First-principles data

Q: What does rev-vdW-DF2 give for the reaction TiHCl₃* + H* → TiCl₃* + H₂* on Al-terminated γ-TiAl(110) (remark: the saddle is only one stage's, and another may be higher; DFT didn't follow the whole path)?
A: The Ti-H distance in the transition state (breaking bond) is 1.82 Å, the H-H distance in the transition state (forming bond) is 1.29 Å, the magnitude of the transition state's imaginary frequency (rigid slab) is 590 cm-1, the net Bader charge on the adsorbate in the transition state is -1.72 e and the zero-point correction to the forward barrier is -0.06 eV.

Q: What does rev-vdW-DF2 give for splitting of chemisorbed TiHBr₃ into adsorbed TiBr₃ and a hydrogen adatom on Al-terminated Al₃Ti(110)?
A: The Ti-H distance in the transition state (breaking bond) is 2.89 Å, the magnitude of the transition state's imaginary frequency (rigid slab) is 545 cm-1, the net Bader charge on the adsorbate in the transition state is -1.69 e and the zero-point correction to the forward barrier is -0.09 eV.